First-principles data

| formula | symmetry | method | result |
|---|---|---|---|
| Rb2Na2IrO4 | P21/c | DFT (r2SCAN) | electric field gradient (EFG) Vzz at iridium nuclei 53.1 ×10²¹ V/m²; EFG asymmetry parameter η at the Ir site 0.11; magnitude of CQ(Ir) 1047 MHz; highest Ir NQR frequency 525 MHz |
| Ti3Mn2Co | P4/mmm | DFT (r2SCAN) | mean spins by Hirshfeld partitioning (Mn) 1.28 μB; mean spins by Hirshfeld partitioning (Co) 0.96 μB |